tetragonal Ta3Mo2Fe (P4/mmm), (110) facet, 8.9 Å thin film by PET-OMat-S (machine-learned potential) => surface energy 2.54 J/m2
Nb2Au (P4/nmm), (100) surface, 6.7 Å film by DFT (PBEsol) => surface energy 2.43 J/m2
tetragonal Fe5AlSi4 (P4/mmm), (101) facet, 5.4 Å thin film by DFT (r2SCAN) => surface energy 2.62 J/m2
monoclinic MgPd7Sb2As2 (C2/m), (001) facet, 15.0 Å thin film by DFT (PBEsol) => surface energy 1.20 J/m2
rhombohedral CoPtNiAl (R3m), (11-20) facet, 8.1 Å thin film by DFT (r2SCAN) (remark: doubtful: it includes the strain energy of another functional's geometry) => surface energy 1.61 J/m2
cubic CrIr3 (Pm-3m), (111) facet, 8.7 Å thin film by LDA (VWN) (remark: doubtful: it includes the strain energy of another functional's geometry) => surface energy 3.00 J/m2
tetragonal Ir2PtNiAl4 (P4mm), (110) facet, 10.4 Å thin film by DFT (r2SCAN) => surface energy 1.83 J/m2
cubic Fr2Se (Fm-3m), (110) facet, 6.0 Å thin film by DFT (r2SCAN) => surface energy 0.17 J/m2
rhombohedral Ca4Ag2ZnGa (R-3m), (11-20) facet, 10.3 Å thin film by DFT (PBEsol) => surface energy 0.73 J/m2
orthorhombic Zr3TiVN5 (Imm2), (010) facet, 6.7 Å thin film by DFT (r2SCAN) (remark: not the ground state) => surface energy 1.56 J/m2
VPt (P4/mmm), (101) surface, 11.0 Å film by r2SCAN+D3(BJ)-ATM => surface energy 2.65 J/m2
Ba2SnTe3 (C2/c), (001) surface, 9.0 Å film by DFT (PBEsol) => surface energy 0.33 J/m2
orthorhombic Mo3CoNi2Si3 (Imm2), (010) facet, 8.1 Å thin film by hybrid DFT (HSE06) (remark: doubtful: it includes the strain energy of another functional's geometry) => surface energy 1.87 J/m2
Y5PtTe4 (I4/mmm), (110) surface, 11.9 Å film by r2SCAN+D3(BJ) => surface energy 0.67 J/m2
trigonal Rh7Pt2 (P-31m), (10-10) facet, 8.1 Å thin film by mBEEF (remark: doubtful: it includes the strain energy of another functional's geometry) => surface energy 2.33 J/m2
hexagonal Hf4AlC2Te (P-6m2), (11-20) facet, 8.4 Å thin film by hybrid DFT (HSE06) (remark: doubtful: it includes the strain energy of another functional's geometry) => surface energy 1.96 J/m2
tetragonal Au3Ag (I4/mmm), (100) facet, 4.1 Å thin film by mBEEF (remark: doubtful: it includes the strain energy of another functional's geometry) => surface energy 0.89 J/m2
orthorhombic V2Rh3 (Immm), (010) facet, 7.1 Å thin film by DFT (PBEsol) => surface energy 3.00 J/m2
monoclinic Sn3Se4 (C2/m), (110) facet, 7.6 Å thin film by hybrid DFT (HSE06) (remark: doubtful: it includes the strain energy of another functional's geometry) => surface energy 0.18 J/m2
orthorhombic WNi2 (Immm), (110) facet, 4.2 Å thin film by HISS (remark: doubtful: it includes the strain energy of another functional's geometry) => surface energy 2.68 J/m2
TaNbMoP3 (Amm2), (010) surface, 8.1 Å film by PET-MAD-S 1.6 (machine-learned potential) (remark: doubtful: the cells may differ in a second way, such as a distortion that only some of them made, so their differences needn't come from the stated change) => surface energy 2.49 J/m2
triclinic LuMoO4Cl (P-1), (010) facet, 11.9 Å thin film by r2SCAN+SOC => surface energy 0.48 J/m2
LiReO3 (R3c), (11-20) surface, 5.1 Å film by hybrid DFT (HSE06) (remark: doubtful: it includes the strain energy of another functional's geometry) => surface energy 1.04 J/m2
rhombohedral BaPd2Ga (R-3m), (11-20) facet, 6.6 Å thin film by r2SCAN+SOC => surface energy 0.87 J/m2